Calculations on the reaction SiHCl2* → SiHCl* + Cl* (decomposition of an adsorbed fragment; the group's Cl moves to a surface Ge atom that is three or more bonds from its site, and its Si atom bonds to a surface Ge atom that is two bonds from its site) at the two atoms of one dimer (Ge-SiHCl2 and Ge-H) on otherwise bare Ge(001)-(2×1) (2.56 nm² cell) with r²SCAN+rVV10 (remark: the reference surface relaxed to a lower form) yield a zero-point correction to the activation barrier of -0.04 eV.
With harmonic transition-state theory on optB88-vdW//rev-vdW-DF2, we obtain for the reaction MoO2(acac)2* → MoO2(acac)* + acac* on Mo(110) precovered with 9.1 O per nm² (1.75 nm² cell, acac: acetylacetonate) (remark: the same calculation in rev-vdW-DF2 missed its lab check on clean surfaces' barriers; the barrier may be too high, as the path starts above the reactants' lowest state; DFT didn't follow the whole path; may be too fast, as any rise to the separated fragments isn't counted) a log10 of the forward rate constant in s⁻¹ (200 °C) of 3.8, a log10 of the forward rate constant in s⁻¹ (300 °C) of 5.7, a log10 of the forward rate constant in s⁻¹ (400 °C) of 7.1 and a log10 of the reaction probability per collision from the gas (300 °C, if the layer doesn't block it) of 0.0.
Calculations on a Ga atom (neighbours O at 1.85, 1.89 and 1.93 Å; H at 1.55 Å; nearest metal Zn at 3.10 Å; 1.55 Å from the defect) at an O vacancy holding two H (charge 0; as two H on metals; the missing O was bonded to 2 Ga and 1 Zn; nearest metals Ga at 1.8 Å, Ga at 2.4 Å, Zn at 2.6 Å, Ga at 3.0 Å and Ga at 3.6 Å) in amorphous mixed oxide of indium, gallium and zinc in the atomic proportions 1:4:1 with HSE06 ΔSCF on r²SCAN geometries (remark: not checked against measurements; a learned potential made the glass; includes a lasting rearrangement of the glass) yield a core-level Ga 2p binding-energy shift (relative to its element's mean in the defect-free film) of -0.02 eV.
With DD-PBE0, we obtain for oxygen interstitial (O_i) in amorphous Ga-Zn oxide with Ga:Zn = 2:1 (at a site where it rests at charge 0 as a peroxide ion, with O bonded to Ga at 1.95 Å, Zn at 2.03 Å, Ga at 2.03 Å, and O bonded to Ga at 1.99 Å, Zn at 2.22 Å, Fermi level at the conduction band minimum, against ½O2) (remark: a learned potential made the glass; not checked against measurements, and a related check on crystals missed; one site in one model) a formation energy (charge 0) of 1.47 eV.
Calculations on a copper interstitial defect in α-Al$_{2}$O$_{3}$ [R$\bar{3}$c] (charge +2, 1 unpaired electron, no free-carrier scattering, 1e20 defects/cm³) with PBEsol (partly with r²SCAN force constants) + T-matrix and Boltzmann transport (remark: the same calculation in r2SCAN missed its lab check on dopants that give free carriers; the defect's scattering is probably a little low; leaves out scattering by the defect's spin or reorientation; sensitive to a small gap between the defect's levels) yield a lattice thermal conductivity at 300 K (perpendicular to c) of 25.2 W/(m K) and a lattice thermal conductivity at 300 K (along c) of 25.5 W/(m K).
With HSE06, we obtain for the boron self-interstitial in BN [F$\bar{4}$3m] (net spin 0 μB at charge +3 and 1 μB at charge +2) (remark: one charge is never the lowest (negative U)) a mass-weighted displacement ΔQ between the charge states (+3/+2) of 2.36 amu^½ Å and a largest displacement of an atom between the charge states (+3/+2) of 0.65 Å.
Calculations on the reaction SiH3* → SiH2* + H* (decomposition of an adsorbed fragment; the group's H moves to a surface Si atom that is bonded to its site) at the two atoms of one dimer (Si-SiH3 and bare Si) on 3C-SiC(001)-2×1 with H on all other surface sites (1.52 nm² cell) with transition-state theory on RPBE//r²SCAN+rVV10 (remark: r2SCAN+rVV10 missed its lab check on barriers) yield a log10 of the rate constant of crossing the barrier in s⁻¹ (1100 °C) of 9.3, a log10 of the rate constant of crossing the barrier in s⁻¹ (1350 °C) of 9.9 and a log10 of the rate constant of crossing the barrier in s⁻¹ (1600 °C) of 10.4.
Calculations on gaseous V(NtBu)H3 (name: (tert-butylimido)trihydridovanadium) with ωB97M-V//ωB97X-D3(BJ) (remark: not checked against measurements; unsure, as CCSD(T) disagrees) yield an anion vertical detachment energy of 2.26 eV.
With r²SCAN+rVV10//rev-vdW-DF2, we obtain for the reaction Ru(tmm)(CO)3* → Ru(tmm)(CO)2* + CO* on Ru(0001) precovered with 7.5 CO per nm² (1.59 nm² cell, tmm: trimethylenemethane) (remark: the same calculation in rev-vdW-DF2 missed its lab check on clean surfaces' barriers; an earlier saddle may be higher; the clean surface's value is doubtful) an energy of the transition state less that on the clean surface, both relative to the gas of 0.62 eV.
With r²SCAN+rVV10, we obtain for the ligand transfer F* + Sn(acac)2 → acac* + SnF(acac), which hands acac to a top Sc atom (originally bonded to 5 F) on ScF3(100) at its fivefold site (1.62 nm² cell) (remark: the saddle covers only a later part of the step) a zero-point correction to the activation barrier (from the start of the path) of 0.00 eV and a zero-point correction to the transition-state energy (relative to the separated reactants) of 0.00 eV.
Calculations on an O atom (bonded to 2 In and 2 Ga; 3.12 Å from the defect) at an O vacancy holding one H (charge +1; as H on metal; the missing O was bonded to 2 Ga and 1 Zn; nearest metals Ga at 1.7 Å, Ga at 1.7 Å, Zn at 2.6 Å, Ga at 3.5 Å and Zn at 3.5 Å) in amorphous mixed oxide of indium, gallium and zinc in the atomic proportions 2:3:1 with r2SCAN (remark: not checked against measurements; a learned potential made the glass; includes a lasting rearrangement of the glass; without the cell's charged background, about 0.2 eV higher per unit of positive charge; with the core hole its sign may differ) yield an initial-state O 1s binding-energy shift (relative to its element's mean in the defect-free film) of 0.99 eV and an initial-state O 1s binding-energy shift (relative to the same atom without the defect) of 0.23 eV.
With PBEsol on r²SCAN geometries, we obtain for a scandium-on-tantalum substitution in NTa [P$\bar{6}$m2] (remark: not checked against measurements) a solution energy (against bulk Sc and bulk Ta) of -0.09 eV.